{"compound": "single adatom of Nb at a step of type A (square microfacet) on Re(0001)", "method": "transition-state theory on r2SCAN+rVV10", "remark": "this method missed its lab check on barriers", "downhill hop rate across the step edge, per path, 25 °C [s⁻¹]": 0.0066, "downhill hop rate across the step edge, per path, 100 °C [s⁻¹]": 5.6, "downhill hop rate across the step edge, per path, 250 °C [s⁻¹]": 12000, "downhill hop rate across the step edge, per path, 400 °C [s⁻¹]": 890000}
{"compound": "isolated Hf adatom at the B-type step (triangular microfacet) on Pd(111)", "method": "transition-state theory on RPBE with PBEsol's prefactor", "remark": "the same calculation in r2SCAN+rVV10 missed its lab check on barriers; the adatom is metastable, as it's lower once it enters or rearranges the surface; the slab's magnetism may be an artefact", "downhill hop rate across the step edge, per path, 25 °C [s⁻¹]": 7.5e-10, "downhill hop rate across the step edge, per path, 100 °C [s⁻¹]": 1.4e-05, "downhill hop rate across the step edge, per path, 250 °C [s⁻¹]": 0.96, "downhill hop rate across the step edge, per path, 400 °C [s⁻¹]": 470}
{"compound": "a single Ni adatom at a close-packed step of Cu(100)", "method": "transition-state theory on r2SCAN+rVV10", "remark": "this method missed its lab check on barriers", "downhill hop rate across the step edge, per path, 25 °C [s⁻¹]": 0.00012, "downhill hop rate across the step edge, per path, 100 °C [s⁻¹]": 0.25, "downhill hop rate across the step edge, per path, 250 °C [s⁻¹]": 1600, "downhill hop rate across the step edge, per path, 400 °C [s⁻¹]": 210000}
{"compound": "single adatom of Au at a step of type A (square microfacet) on Mg(0001)", "method": "transition-state theory on r2SCAN+rVV10", "remark": "this method missed its lab check on barriers; the adatom is metastable, as it's lower once it enters or rearranges the surface", "downhill hop rate across the step edge, per path, 25 °C [s⁻¹]": 5.1e+06, "downhill hop rate across the step edge, per path, 100 °C [s⁻¹]": 6.5e+07, "downhill hop rate across the step edge, per path, 250 °C [s⁻¹]": 1.2e+09, "downhill hop rate across the step edge, per path, 400 °C [s⁻¹]": 5.9e+09}